{"compound": "Ba4Sn2TiRuO12", "space_group": "I4/mmm, tetragonal", "method": "DFT-PBEsol", "remark": "doubtful", "electronic density of states near the Fermi level (within about 0.4 eV) [states/eV per atom]": 0.182, "degree of spin polarisation around EF [%]": -75.21, "largest local magnetic moment (spin contribution) [μB]": 1.336}
{"compound": "β-tin Si", "space_group": "I41/amd", "system": "Bi substituting for Si, 1 in 32", "method": "DFT (r2SCAN)", "electronic density of states near the Fermi level (within about 0.4 eV) [states/eV per atom]": 0.329}
{"compound": "HfNbN2", "space_group": "Pmma, orthorhombic", "system": "neutral vacancy on the Nb sublattice, 32-atom simulation cell", "method": "r²SCAN+SOC", "electronic density of states near the Fermi level (within about 0.4 eV) [states/eV per atom]": 0.378}
{"compound": "Zr2Mo2C3Si", "space_group": "P63mc, hexagonal", "method": "optB88-vdW", "electronic density of states near the Fermi level (within about 0.4 eV) [states/eV per atom]": 0.387}
{"compound": "Si4CGe3", "space_group": "R3m, rhombohedral", "system": "neutral vacancy on the Si sublattice (site 3 of 4), 32-atom simulation cell", "method": "DFT-PBEsol", "electronic density of states near the Fermi level (within about 0.4 eV) [states/eV per atom]": 0.203}
{"compound": "Ti5Al2C3 MAX phase", "method": "DFT (LDA)", "electronic density of states near the Fermi level (within about 0.4 eV) [states/eV per atom]": 0.361}
{"compound": "HfCoNiSi2", "space_group": "I-4m2, tetragonal", "system": "Si-site As, substitution level 1/10", "method": "optB86b-vdW", "electronic density of states near the Fermi level (within about 0.4 eV) [states/eV per atom]": 0.620, "degree of spin polarisation around EF [%]": -2.47, "net spin magnetic moment per cell [μB]": 3.329, "largest local magnetic moment (spin contribution) [μB]": 0.458}
{"compound": "α-tungsten monoboride", "system": "W-site Ta, doped with 25% tantalum", "method": "DFT-PBE", "electronic density of states near the Fermi level (within about 0.4 eV) [states/eV per atom]": 0.291}
{"compound": "ordered CuS0.5Se0.5", "space_group": "P3m1, trigonal", "system": "Se-site Sb (site 3 of 3), doped with 16.7% antimony", "method": "DFT (LDA)", "electronic density of states near the Fermi level (within about 0.4 eV) [states/eV per atom]": 0.335}
{"compound": "TaSi2 (tantalum disilicide)", "space_group": "Fddd, orthorhombic", "method": "DFT-PBE", "electronic density of states near the Fermi level (within about 0.4 eV) [states/eV per atom]": 0.298}
{"compound": "HfZr3CN3", "space_group": "R3m, rhombohedral", "system": "neutral vacancy on the N sublattice (site 1 of 3), 32-atom simulation cell", "method": "DFT-PBE", "electronic density of states near the Fermi level (within about 0.4 eV) [states/eV per atom]": 0.269}
{"compound": "InMnH3", "space_group": "R3m, rhombohedral", "method": "DFT-PBEsol", "electronic density of states near the Fermi level (within about 0.4 eV) [states/eV per atom]": 0.329, "degree of spin polarisation around EF [%]": -16.77, "largest local magnetic moment (spin contribution) [μB]": 1.094}
{"compound": "InBP2", "space_group": "R3m", "system": "neutral H interstitial, 28-atom cell", "method": "DFT (LDA)", "electronic density of states near the Fermi level (within about 0.4 eV) [states/eV per atom]": 0.178}
{"compound": "SnGe3", "space_group": "P63mc", "system": "neutral Sn-on-Ge antisite (next to 1 Ge and 3 Sn), 32-atom cell", "method": "rSCAN", "electronic density of states near the Fermi level (within about 0.4 eV) [states/eV per atom]": 0.075}
{"compound": "NaCl-type hafnium carbide", "method": "DFT-PBE", "electronic density of states near the Fermi level (within about 0.4 eV) [states/eV per atom]": 0.147, "orientationally averaged unscreened plasma frequency [eV]": 3.550, "product of resistivity and electron mean free path, averaged over directions [10⁻¹⁶ Ω m²]": 27.34}
{"compound": "TaNbN", "space_group": "P31m, trigonal", "system": "N-site S (site 1 of 2), substitution level 1/9", "method": "DFT-PBEsol", "electronic density of states near the Fermi level (within about 0.4 eV) [states/eV per atom]": 0.462}